{"formula": "rutile O2Ti", "case": "Mo substitutional on Ti, charge 0, spin 1, about C2h symmetry, nucleus: Mo with 6 O at 1.97 to 2.05 Å, part of the defect and with the most spin", "xc": "DD-PBE0 on HSE06 geometries", "remark": "transition-metal guests' couplings missed their lab check; the orbital term is left out, and may be large", "⁹⁵Mo Fermi-contact hyperfine constant [MHz]": 68.8, "molybdenum-95 axial hyperfine coupling b (A∥ = a + 2b) [MHz]": -14.9}